PBE0@PBE gives AsI3 (arsenous iodide) (space group R-3) (uniaxially strained by +1% along [1-100]) a calculated Eg^dir of 3.551 eV.
revPBE gives NbZrN2 (space group P4/mmm) ((001) biaxial strain, ε = -3%) a DOS within ~0.2 eV of EF of 0.404 states/eV per atom, an average band velocity magnitude at EF of 8.720 10⁵ m/s, a strain energy per atom of 45.81 meV per atom and an average in-plane stress (σxx + σyy)/2 (tensile > 0) of -22.79 GPa.
optB88-vdW gives AlTiBi2O6 (space group P4/mmm) a DOS within ~0.2 eV of EF of 0.336 states/eV per atom.
rigid-ion Morse (force field) gives thortveitite (Sc2Si2O7) (space group C2/m) (-2% biaxial strain in the (001) plane) a strain energy per atom of 7.256 meV per atom and an average in-plane stress (σxx + σyy)/2 (tensile > 0) of -5.134 GPa.
GW (G0W0 from PBEsol) predicts that CaNa2OF2 (space group P4/mmm) has a calculated Eg^dir of 4.664 eV.
r2SCAN predicts that PtRuNa4Sb4 (space group C2/m) has a shortest Ru nearest-neighbour distance of 2.646 Å and a maximum first-shell bond length around ruthenium of 3.070 Å.
PBE gives AlH3 (aluminum trihydride) (space group R-3c) ((0001) biaxial strain, ε = -2.4%) a lowest zone-center optical phonon frequency (negative if imaginary) of 302.1 cm⁻¹.
GFN1-xTB (tight binding) predicts that GeSi5 (space group I-4m2) ((110) biaxial strain, ε = -1.5%) (remark: without LO-TO splitting) has a maximum zone-center phonon frequency (no LO-TO splitting) of 455 cm⁻¹.